Calculated properties

## orthorhombic Fe3MnCo2 (Cmmm)
DFT (PBEsol) results
remark: doubtful; without LO-TO splitting
ω_max(Γ): 279 cm⁻¹

## orthorhombic Li2MgBr4 (Cmmm)
rVV10 results
remark: without LO-TO splitting
ω_max(Γ): 335 cm⁻¹

## tetragonal La2NiGa (P4/mmm)
MACE-MPA-0 (machine-learned potential) results
remark: without LO-TO splitting
ω_max(Γ): 107 cm⁻¹

## CuAgGe2N2O2 (Pm)
MACE-MPA-0 (machine-learned potential) results
remark: without LO-TO splitting
ω_max(Γ): 766 cm⁻¹

## tetragonal Ru2CuZn (P4mm)
hybrid DFT (HSE06) results
remark: without LO-TO splitting
ω_max(Γ): 292 cm⁻¹

## D022 VPd3, (001) biaxial strain, ε∥ = +2%, ε⊥ = 0
MACE-MPA-0 (machine-learned potential) results
remark: without LO-TO splitting
ω_max(Γ): 173 cm⁻¹

## SrMg6In2 (P4/mmm)
DFT (r2SCAN) results
remark: without LO-TO splitting
ω_max(Γ): 247 cm⁻¹

## AgMgAsS4 (I-4)
BEEF-vdW results
remark: without LO-TO splitting
ω_max(Γ): 374 cm⁻¹